* Zr2GaBi in Amm2, (010) surface, 5.9 Å film: DFT-PBEsol avg. NN distance r$_{NN}$ 2.793 Å, height difference between the highest and lowest nuclei in the film 4.492 Å, minimum distance between any two atoms 2.702 Å
* trigonal PtSn$_3$Te$_8$(10$\bar{1}$0) in P$\bar{3}$m1, slab thickness = 3.7 Å: DFT-PBE avg. NN distance r$_{NN}$ 2.851 Å, height difference between the highest and lowest nuclei in the film 2.751 Å, minimum distance between any two atoms 2.668 Å